Calculated properties

DFT (PBE) gives a (010) slab of ordered Ta$_{0.5}$Nb$_{0.5}$Sb (space group Imm2, #44) (slab thickness = 7.4 Å) (remark: doubtful: it includes the strain energy of another functional's geometry) a surface energy of 1.63 J/m².
r2SCAN+D3(BJ) predicts that a (100) slab of Al$_{2}$GaAsSb$_{2}$ (space group Imm2, #44) (slab thickness = 8.5 Å) (remark: doubtful: it includes the strain energy of another functional's geometry) has a surface energy of 0.76 J/m².
SevenNet-l3i5 (machine-learned potential) gives a (100) slab of CaBa$_{2}$B$_{2}$O$_{6}$ (space group C2/m, #12) (slab thickness = 4.2 Å) a surface energy of 0.81 J/m².
r2SCAN meta-GGA gives a (010) slab of MoIrO$_{5}$ (space group Amm2, #38) (slab thickness = 3.9 Å) (remark: doubtful: it includes the strain energy of another functional's geometry) a surface energy of 0.60 J/m².
DFT (PBE) gives a (10$\bar{1}$0) slab of w-InN (slab thickness = 12.3 Å) (remark: doubtful: it includes the strain energy of another functional's geometry) a surface energy of 1.25 J/m².
PET-OMat-S (machine-learned potential) gives a (110) slab of ordered NiGe$_{0.5}$Si$_{0.5}$ (space group Pmm2, #25) (slab thickness = 4.6 Å) a surface energy of 0.77 J/m².
WC predicts that the (001) surface of rock-salt ScN (space group Fm-3m) (6.8 Å film) has a surface energy of 1.36 J/m².
MACE-MPA-0 (machine-learned potential) predicts that a (110) slab of NiFeMn (space group I4mm, #107) (slab thickness = 8.6 Å) has a surface energy of 2.31 J/m².
EAM (force field) predicts that a (11$\bar{2}$0) slab of Cu$_{3}$AgPt (space group R3m, #160) (slab thickness = 8.2 Å) has a surface energy of 1.72 J/m².
DFT-LDA predicts that the (11-20) surface of α-GeTe (space group R3m) (8.4 Å film) (remark: doubtful: it includes the strain energy of another functional's geometry) has a surface energy of 0.46 J/m².
DFT (PBEsol) predicts that a (110) slab of ordered Hf$_{0.5}$Ti$_{0.5}$N (space group P4/mmm, #123) (slab thickness = 11.1 Å) (remark: doubtful: it includes the strain energy of another functional's geometry) has a surface energy of 1.56 J/m².
PET-OMat-S (machine-learned potential) gives the (110) surface of zinc-blende AlAs (space group F-43m) (16.2 Å film) a surface energy of 0.71 J/m².
r2SCAN+D3(BJ) gives a (010) slab of Ga$_{3}$PAsSb (space group Cm, #8) (slab thickness = 6.2 Å) (remark: doubtful: it includes the strain energy of another functional's geometry) a surface energy of 0.84 J/m².
PET-OMat-S (machine-learned potential) gives a (010) slab of ordered W$_{0.6}$Mo$_{0.4}$ (space group Fmmm, #69) (slab thickness = 4.5 Å) a surface energy of 2.88 J/m².
PET-OMAD-S+D3(BJ) (machine-learned potential) predicts that the (11-20) surface of wurtzite ZnTe (space group P63mc) (6.4 Å film) has a surface energy of 0.56 J/m². Measurements on ZnTe (F-43m) find a surface energy of 0.56 J/m² ((110) face, fracture energy, fracture experiments).
PBE+D3 predicts that a (111) slab of L12 Al$_{3}$Li (slab thickness = 14.0 Å) (remark: doubtful: it includes the strain energy of another functional's geometry) has a surface energy of 1.08 J/m².
DFT (PBEsol) gives the (10-10) surface of Ir2AlSi2 (space group P-3m1) (7.1 Å film) a surface energy of 2.04 J/m².
DFT-LDA gives the (11-20) surface of CuInPI (space group R3m) (14.5 Å film) a surface energy of 0.53 J/m².
SevenNet-0+D3(BJ) (machine-learned potential) predicts that a (100) slab of rutile GeO$_{2}$ (space group P4$_{2}$/mnm, #136) (slab thickness = 4.4 Å) has a surface energy of 1.09 J/m².
DFT (PBE) predicts that the (001) surface of Na2S (space group Pnma) (16.6 Å film) (remark: doubtful: it includes the strain energy of another functional's geometry) has a surface energy of 0.39 J/m².
MACE-MPA-0 (machine-learned potential) gives a (010) slab of NiPdGe (space group Amm2, #38) (slab thickness = 16.6 Å) a surface energy of 1.43 J/m².
DFT (PBEsol) gives the (11-20) surface of ScTlSe2 (space group R-3m) (5.9 Å film) a surface energy of 0.67 J/m².
SevenNet-l3i5 (machine-learned potential) gives the (010) surface of BaCa5 (space group C2/m) (12.0 Å film) a surface energy of 0.29 J/m².
rSCAN gives a (11$\bar{2}$0) slab of Ge$_{5}$C (space group P3m1, #156) (slab thickness = 7.5 Å) (remark: doubtful: it includes the strain energy of another functional's geometry) a surface energy of 0.76 J/m².